First-principles data

Compound  System  Functional  Remark  Thermochemical reaction threshold ΔE(0 K) [eV]
dissociative electron attachment to gas-phase GeCl(NH2) yielding Ge(NH2)⁻ + Cl  -  r2SCAN-D4//ωB97X-D3(BJ)  not checked against measurements  3.86
gas-phase ion-pair formation e⁻ + AlMe2(NEtMe) → AlMe2⁻ + NEtMe⁺ (rearranged) + e⁻  -  B2GP-PLYP-D3(BJ)//ωB97X-D3(BJ)  not checked against measurements  8.41
the gas-phase dissociative ionization e⁻ + FeI2(CO)4 → FeI2(CO)3 + CO⁺ + 2 e⁻  -  ωB97M-V//ωB97X-D3(BJ)  not checked against measurements; a ground state's spin is unsure  15.26
gas-phase dissociative electron attachment e⁻ + BH2(OSiMe3) → BH2⁻ + OSiMe3  -  r2SCAN-D4//ωB97X-D3(BJ)  not checked against measurements; a ground state's spin is unsure  5.75
gas-phase DEA pathway of SiH(OH)3 with SiH(OH)2⁻ as the ionic fragment and OH as the neutral fragment  -  B2GP-PLYP-D3(BJ)//ωB97X-D3(BJ)  not checked against measurements  4.73
the gas-phase dissociative electron attachment e⁻ + Al(CF3)Cl2 → AlCl2⁻ + CF3  -  PBE0-D3(BJ)//ωB97X-D3(BJ)  not checked against measurements  0.81
gas-phase dissociative electron attachment e⁻ + MgMe(OH) → Mg(OH)⁻ + CH3  -  r2SCAN-D4//ωB97X-D3(BJ)  not checked against measurements  1.45
gas-phase dissociative ionization e⁻ + AlH(OtBu) → AlH + OtBu⁺ (rearranged) + 2 e⁻  -  B2GP-PLYP-D3(BJ)//ωB97X-D3(BJ)  not checked against measurements  9.42
gas-phase FeF(CO)⁺ production via e⁻ + FeF(CO)2 → FeF(CO)⁺ + CO + 2e⁻  -  B2GP-PLYP-D3(BJ)//ωB97X-D3(BJ)  not checked against measurements; a ground state's spin is unsure; spin-contaminated  8.46
gas-phase dissociative ionization e⁻ + Hf(OMe)2 → Hf(OMe) + OCH3⁺ (rearranged) + 2 e⁻  -  ωB97M-V//ωB97X-D3(BJ)  not checked against measurements  12.30
gas-phase dissociative ionization e⁻ + Ti(OtBu)2 → Ti(OtBu)⁺ (rearranged) + OtBu + 2 e⁻  -  r2SCAN-D4//ωB97X-D3(BJ)  not checked against measurements  11.02
the gas-phase dissociative electron attachment e⁻ + Mo(PH3) → Mo⁻ + PH3  -  r2SCAN-D4//ωB97X-D3(BJ)  not checked against measurements; a species has a lower, rearranged form  -0.13
gas-phase HfF3⁺ production via e⁻ + HfF3(NH2) → HfF3⁺ + NH2 + 2e⁻  -  r2SCAN-D4//ωB97X-D3(BJ)  not checked against measurements  12.51
gas-phase dissociative ionization e⁻ + AsH2(OSiMe3) → AsH(OSiMe3) + H⁺ + 2 e⁻  -  r2SCAN-D4//ωB97X-D3(BJ)  not checked against measurements  16.44
gas-phase dissociative electron attachment e⁻ + MeC≡CMe → CH3CC⁻ + CH3  parent molecule: 2-butyne  PBE0-D3(BJ)//ωB97X-D3(BJ)  not checked against measurements  2.76
ionizing collision of an electron with a free SiBr2I molecule producing SiBr2 + I⁺ + 2e  -  PBE0-D3(BJ)//ωB97X-D3(BJ)  not checked against measurements  12.02
gas-phase dissociative ionization e⁻ + La(iPrCp)2 → La(iPrCp) + iPrCp⁺ (rearranged) + 2 e⁻  -  B2GP-PLYP-D3(BJ)//ωB97X-D3(BJ)  not checked against measurements; a ground state's spin is unsure  11.47
gas-phase dissociative electron attachment e⁻ + ZnCl(StBu) → Zn(StBu) + Cl⁻  -  PBE0-D3(BJ)//ωB97X-D3(BJ)  not checked against measurements  0.92
gas-phase dissociative electron attachment e⁻ + P(vinyl)3 → P(vinyl)2 + C2H3⁻  -  ωB97M-V//ωB97X-D3(BJ)  not checked against measurements  2.44
gas-phase dissociative ionization e⁻ + Ni(CO)2(CNMe) → Ni(CO)(CNMe)⁺ + CO + 2 e⁻  CNMe: methyl isocyanide  ωB97M-V//ωB97X-D3(BJ)  not checked against measurements; far from the other functionals; the double hybrid and the other functionals disagree  7.35
the gas-phase dissociative ionization e⁻ + SiHF2I → SiHF2 + I⁺ + 2 e⁻  -  ωB97M-V//ωB97X-D3(BJ)  not checked against measurements  13.66
the gas-phase dissociative ionization e⁻ + iPr → CMe2 + H⁺ + 2 e⁻  parent molecule: isopropyl radical  CCSD(T)//ωB97X-D3(BJ)  not checked against measurements; a ground state's spin is unsure  17.98
ion-pair production in the gas phase (e + SbBr2 → SbBr⁺ + Br⁻ + e)  -  CCSD(T)//ωB97X-D3(BJ)  not checked against measurements  7.54
gas-phase DI channel e⁻ + IrBr(CO)3 → 2e⁻ + Ir(CO)3⁺ + Br  -  PBE0-D3(BJ)//ωB97X-D3(BJ)  not checked against measurements  11.24
gas-phase dissociative electron attachment e⁻ + Ta(NtBu) → Ta⁻ + NtBu  -  r2SCAN-D4//ωB97X-D3(BJ)  not checked against measurements; an atom's spin-orbit lowering may be too small  5.49
ionizing collision of an electron with a free MoO2F molecule producing MoO2 + F⁺ + 2e  -  B2GP-PLYP-D3(BJ)//ωB97X-D3(BJ)  not checked against measurements  23.25
gas-phase dissociative ionization e⁻ + GeCl2(OMe2) → GeCl2 + Me2O⁺ + 2 e⁻  -  B2GP-PLYP-D3(BJ)//ωB97X-D3(BJ)  not checked against measurements  10.54
electron-impact dissociative attachment of YF2 gas forming YF and F⁻  -  r2SCAN-D4//ωB97X-D3(BJ)  not checked against measurements  3.45
ion-pair production in the gas phase (e + RhClBr2 → RhClBr⁺ + Br⁻ + e)  -  PBE0-D3(BJ)//ωB97X-D3(BJ)  not checked against measurements; a ground state's spin is unsure  8.21
dissociative electron attachment to gas-phase IrHCl3 yielding IrHCl2⁻ + Cl  -  B2GP-PLYP-D3(BJ)//ωB97X-D3(BJ)  not checked against measurements  -0.50
the gas-phase dissociative ionization e⁻ + W(CO)3(NH3) → W(CO)2(NH3) + CO⁺ + 2 e⁻  -  PBE0-D3(BJ)//ωB97X-D3(BJ)  not checked against measurements  17.08
gas-phase ion-pair formation e⁻ + BMe2(NCO) → BMe(NCO)⁺ + CH3⁻ + e⁻  -  CCSD(T)//ωB97X-D3(BJ)  not checked against measurements  10.58